First-principles data

Nb4ReN2 in I4/mmm, #139 | r2SCAN | calculated density 10.39 g/cm^3 | cohesive energy 6.94 eV per atom | D(E_F) 0.50 per eV per atom
Nb2MoBe2C4 in R-3m, #166 | r2SCAN | calculated density 6.68 g/cm^3 | energy relative to competing phases 111 meV per atom | cohesive energy 6.59 eV per atom | D(E_F) 0.29 per eV per atom
Fe2IrH6 in P21/c, #14 | r2SCAN | calculated density 7.43 g/cm^3 | energy relative to competing phases 202 meV per atom | cohesive energy 3.24 eV per atom | D(E_F) 0.04 per eV per atom
Sr3LaFe2Mo2O12 in P-4, #81 | r2SCAN | calculated density 6.05 g/cm^3 | energy relative to competing phases 21 meV per atom | cohesive energy 5.85 eV per atom | D(E_F) 0.15 per eV per atom
luzonite-type In0.75Ga0.25As in P-43m, #215 | r2SCAN+rVV10 | calculated density 5.56 g/cm^3 | energy relative to competing phases 15 meV per atom | cohesive energy 3.27 eV per atom
NaInTe2 in I4/mcm, #140 | r2SCAN+rVV10 | calculated density 5.29 g/cm^3 | energy relative to competing phases -20 meV per atom | cohesive energy 2.93 eV per atom
NiAs-type TiSe in P63/mmc, #194 | r2SCAN+D4 | calculated density 5.91 g/cm^3 | energy relative to competing phases 40 meV per atom | D(E_F) 0.54 per eV per atom
Sc3Hf4Ir4Pt3Sb7 in Imm2, #44 | r2SCAN | calculated density 11.48 g/cm^3 | energy relative to competing phases 6 meV per atom | cohesive energy 5.95 eV per atom
Ta5Se8 in C2/m, #12 | r2SCAN+rVV10 | calculated density 9.02 g/cm^3 | energy relative to competing phases 56 meV per atom | cohesive energy 5.72 eV per atom | D(E_F) 0.36 per eV per atom
low-pressure Mg3BN3 | r2SCAN+rVV10 | calculated density 2.42 g/cm^3 | energy relative to competing phases 23 meV per atom | cohesive energy 4.80 eV per atom; vs measured: density 2.4 g/cm³ (hexagonal, Mg3BN3(I), low-pressure phase, calculated from lattice parameters)
Sc2TcH6 in Fm-3m, #225 | r2SCAN | calculated density 4.25 g/cm^3 | cohesive energy 3.71 eV per atom | D(E_F) 0.32 per eV per atom
LiBTe2 in I-42d, #122 | r2SCAN | calculated density 4.81 g/cm^3 | energy relative to competing phases 174 meV per atom | cohesive energy 3.35 eV per atom